Simulation summary

Calculations on the (100) surface of BPSe4 (space group I-4) (5.6 Å film) with WC (remark: doubtful: it includes the strain energy of another functional's geometry) yield a surface energy γ of 0.27 J/m2.

With DFT (PBEsol), we obtain for the (100) surface of BaZn2AlSn (space group I4mm) (6.9 Å film) a surface energy γ of 0.84 J/m2.

Calculations on a Zr₂In(001) slab (space group C2/m) (20.7 Å film) with optB88-vdW (remark: doubtful: it includes the strain energy of another functional's geometry) yield a surface energy γ of 1.49 J/m2.

With AM05, we obtain for the (11-20) surface of MgSc2Au4In (space group R-3m) (7.0 Å film) (remark: doubtful: it includes the strain energy of another functional's geometry) a surface energy γ of 1.27 J/m2.

With MACE-MPA-0 (machine-learned potential), we obtain for a HfRuNiSi₂(100) slab (space group I4̄m2) (5.7 Å film) a surface energy γ of 2.04 J/m2.

Calculations on an Ag₂In(001) slab (space group I4₁/amd) (12.6 Å film) with vdW-DF2 (remark: doubtful: it includes the strain energy of another functional's geometry) yield a surface energy γ of 0.22 J/m2.

With DFT (PBEsol), we obtain for the (100) surface of BaCdBiF (space group P4/nmm) (9.3 Å film) a surface energy γ of 0.50 J/m2.

With PET-MAD-S 1.6 (machine-learned potential), we obtain for a Sc₄C₂SbTe(112̄0) slab (space group P6̄m2) (3.4 Å film) a surface energy γ of 0.91 J/m2.

Calculations on a L12 Pt₃Sn(311) slab (7.2 Å film) with vdW-DF2 (remark: doubtful: it includes the strain energy of another functional's geometry) yield a surface energy γ of 0.90 J/m2.

With HSE12, we obtain for a La₄CuZn(110) slab (space group P4/mmm) (5.2 Å film) (remark: doubtful: it includes the strain energy of another functional's geometry) a surface energy γ of 0.77 J/m2.

With PET-OMat-S (machine-learned potential), we obtain for the (100) surface of Ta6VFe (space group I4/mmm) (6.7 Å film) a surface energy γ of 2.31 J/m2.

Calculations on an ordered Rb₀.₂Na₀.₈I(010) slab (space group C2/m) (4.6 Å film) with PET-OMAD-S (machine-learned potential) yield a surface energy γ of 0.15 J/m2.

Calculations on a Ca₃InN₃(001) slab (space group Cmcm) (12.5 Å film) with DFT (PBEsol) yield a surface energy γ of 0.65 J/m2.

Calculations on a TiPd₈(001) slab (space group I4/mmm) (5.8 Å film) with MEAM (force field) yield a surface energy γ of 2.03 J/m2.

With DFT (r2SCAN), we obtain for an AuAg₂In(101̄0) slab (space group P3̄m1) (13.1 Å film) a surface energy γ of 0.46 J/m2.

Calculations on a UCuSb₂(100) slab (space group P4/nmm) (8.6 Å film) with CHGNet 0.3.0 (machine-learned potential) yield a surface energy γ of 0.45 J/m2.

With DFT (PBEsol), we obtain for a TiCo₂NiSi₂(010) slab (space group P2₁/m) (7.3 Å film) a surface energy γ of 2.63 J/m2.

Calculations on the (100) surface of VCoGe (space group Pnma) (11.9 Å film) with BEEF-vdW (remark: doubtful: it includes the strain energy of another functional's geometry) yield a surface energy γ of 2.26 J/m2.

Calculations on a CoPtPdNi(100) slab (space group I4̄m2) (5.6 Å film) with BLYP (remark: doubtful: it includes the strain energy of another functional's geometry) yield a surface energy γ of 1.23 J/m2.

With DFT (PBEsol), we obtain for an AgAs₂(001) slab (space group P2₁/c) (15.4 Å film) a surface energy γ of 0.84 J/m2.

With PET-OMAD-S (machine-learned potential), we obtain for the (100) surface of BaRu2BP (space group I4mm) (4.0 Å film) a surface energy γ of 1.75 J/m2.

Calculations on a Nb₂CSi(112̄0) slab (space group P6₃/mmc) (6.4 Å film) with DFT (PBEsol) yield a surface energy γ of 2.72 J/m2.

Calculations on a PuOs₂Si₂(100) slab (space group I4/mmm) (6.1 Å film) with DFT (PBEsol) yield a surface energy γ of 2.53 J/m2.

Calculations on a Ni₂Cu₁₃(001) slab (space group P1̄) (13.9 Å film) with HISS (remark: doubtful: it includes the strain energy of another functional's geometry) yield a surface energy γ of 1.93 J/m2.

Calculations on a Sc₅Bi₄Te(110) slab (space group I4/m) (13.2 Å film) with hybrid DFT (HSE06) (remark: doubtful: it includes the strain energy of another functional's geometry) yield a surface energy γ of 0.78 J/m2.

With r²SCAN+SOC, we obtain for a Nb₈Ir(010) slab (space group Fmmm) (9.7 Å film) (remark: doubtful: it includes the strain energy of another functional's geometry) a surface energy γ of 2.80 J/m2.

Calculations on a barium nitride hydride(112̄0) slab (space group P3̄m1) (7.7 Å film) with hybrid DFT (HSE06) yield a surface energy γ of 0.41 J/m2.

With PET-OMAD-S (machine-learned potential), we obtain for a ZrTi₂Ni₉(0001) slab (space group R3̄m) (6.2 Å film) a surface energy γ of 2.37 J/m2.

With HISS+SOC, we obtain for the (100) surface of Ni2GaGe2 (space group Pmmn) (8.0 Å film) (remark: doubtful: it includes the strain energy of another functional's geometry) a surface energy γ of 1.03 J/m2.

Calculations on the (100) surface of SrCu2As2 (space group P4/nmm) (10.6 Å film) with r²SCAN+SOC (remark: doubtful: it includes the strain energy of another functional's geometry) yield a surface energy γ of 0.77 J/m2.

Calculations on a Sc₃Cu₄Si₂(101̄0) slab (space group P6̄2m) (16.4 Å film) with WC (remark: doubtful: it includes the strain energy of another functional's geometry) yield a surface energy γ of 2.10 J/m2.

Calculations on a Sc₅Ni₄Zn(110) slab (space group P4/mmm) (8.9 Å film) with MACE-MPA-0 (machine-learned potential) yield a surface energy γ of 1.12 J/m2.